First-principles data

AlGa<sub>3</sub>P<sub>2</sub>As<sub>2</sub> (Cm), (010) face, 8.0 Å thin film | MS2 (remark: doubtful: it includes the strain energy of another functional's geometry) | specific surface energy: 0.81 J/m²
MnP-type iron(III) phosphide | AM05 (remark: not the ground state) | net magnetization: 0.16 Bohr magnetons per atom
AlIn<sub>2</sub>As<sub>3</sub> (P3m1), (11-20) face, 4.3 Å thin film | LDA | ionization potential: 5.51 eV
TiAl4, (100) film, about 11 Å thick ({210} on the underlying cubic axes), with Ag for the outermost Al | AM05 | electronic DOS in a window of about ±0.2 eV centered on the Fermi energy: 0.591 states/eV per atom
Mn<sub>2</sub>AsPO<sub>8</sub> (Amm2) | PBE (remark: doubtful: the average over energy may be far from the value at the Fermi level itself, and can even change the other way) | spin polarization P close to the Fermi level: 99.39 %
ordered NbSe<sub>1.25</sub>S<sub>0.75</sub>, freestanding sheet | PBE | work function Φ: 5.68 eV
WNbSi<sub>4</sub> (Cmmm) | optB88-vdW | electronic DOS in a window of about ±0.4 eV centered on the Fermi energy: 0.272 states/eV per atom
ordered GaSb<sub>0.5</sub>As<sub>0.5</sub> (P-4m2) | PBEsol | length of lattice vector a: 4.173 angstrom | unit-cell edge length c: 11.74 angstrom
Pd<sub>8</sub>Ba<sub>4</sub>P<sub>3</sub>NSb<sub>4</sub> (I4mm) | PBEsol | volume: 22.1 Å³/atom
indium monoarsenide (InAs), (110)-oriented film, about 11 Å thick, with antimony in place of the outermost arsenic | PBEsol | average nearest-neighbor distance ⟨d<sub>NN</sub>⟩: 2.639 angstrom | separation of the outermost nuclei along the surface normal: 9.596 angstrom | distance from a substituted site to the nearest host atom in the film: 2.747 angstrom
Zn2HfSnO6 (P21/c) | LDA | calculated direct band gap: 2.453 eV
Ge<sub>5</sub>C (I-4m2), Ga-on-C substitution (Ga<sub>C</sub>), 1 in every 5 substituted | LDA (remark: doubtful: it includes the strain energy of another functional's geometry) | energy of substitution: -3.15 eV
YP2 (Pnma) | PET-OMat-S (machine-learned potential) | volume: 19.0 Å³/atom
ordered Cu<sub>2</sub>Sb<sub>0.25</sub>As<sub>0.75</sub> (Amm2), Sn-on-As substitution (Sn<sub>As</sub>) (site 1 of 2), 1 in every 6 substituted | LDA | electronic DOS in a window of about ±0.4 eV centered on the Fermi energy: 0.312 states/eV per atom
B1 lead monotelluride, (001) face, 9.7 Å thin film | HSE06@PBE | calculated direct band gap: 1.229 eV; vs measured: bulk PbTe (rocksalt, Fm-3m): smallest direct gap 0.32 eV (300 K)
MnCoCTe (Pmn2<sub>1</sub>) | PBEsol | length of lattice vector a: 2.944 angstrom | b lattice parameter: 6.787 angstrom | unit-cell edge length c: 5.445 angstrom